PET-OMat-S (machine-learned potential) run on VPBr (space group P63mc), Se replacing Br (Se_Br), 1 in 8 (remark: doubtful: it includes the strain energy of another functional's geometry) finished: substitution energy = 0.19 eV
r2SCAN run on wurtzite InN, (11-20) face, 7.2 Å film finished: calculated direct gap E_g,dir = 0.823 eV [lab value: bulk InN (wurtzite, P63mc): band gap = 0.69 eV (0 K)]
PBE run on Ga2AlP3 (space group P3m1), Sn replacing Ga (Sn_Ga) (site 2 of 2), 1 in 8 finished: calculated largest eigenvalue gap in the neighborhood of the Fermi level = 1.270 eV, calculated HOMO-LUMO energy gap ΔE_HL = 0.000 eV
PBE run on ordered Na1.75Li0.25Se (space group P-43m) finished: V/N = 25.8 Å³ per atom
PBEsol run on AgCuAs2S2 (space group Pmn21), (100) face, 3.8 Å film finished: surface energy γ = 0.37 J m⁻²
LDA run on theta-Al2O3 (space group C2/m), neutral O vacancy (site 2 of 3), 30-atom cell, O-rich (remark: doubtful: it includes the strain energy of another functional's geometry) finished: E_f = 6.79 eV
PBE run on ordered CdSe0.2Te0.8 (space group Cm), P replacing Te (P_Te) (site 3 of 4), 1 in 12 finished: a-axis length = 15.23 angstrom, lattice parameter b = 4.577 angstrom, lattice parameter c = 11.22 angstrom, mean distance between the dopant and its 4 nearest neighbours = 2.530 angstrom, volume change per atom = -2.341 %
LDA run on Sr3ZrHf2O9 (space group Cmmm) finished: formation energy = -3.73 eV atom⁻¹
PBE run on Ta2NbB2 (space group P4/mbm) finished: crystallographic density D_x = 12.45 g/cc, average distance from each atom to its closest neighbor = 2.240 angstrom, a-axis length = 6.211 angstrom, lattice parameter c = 3.293 angstrom, mean separation ⟨d⟩ between niobium and its 6 closest neighbors = 2.626 angstrom, mean separation ⟨d⟩ between tantalum and its 6 closest neighbors = 2.474 angstrom
PBEsol run on hcp Al (space group P63/mmc), (0001) face, 11.7 Å film finished: WF = 4.18 eV [lab value: Al (Fm-3m): work function = 4.08 eV (approximate, electrode metal)]
HSE06 run on TlAlPAs (space group P3m1), (11-20) face, 12.3 Å film finished: calculated direct gap E_g,dir = 1.098 eV
HSE06@PBE run on La2O2Se (space group P-3m1), (11-20) face, 4.0 Å film finished: EA = 1.54 eV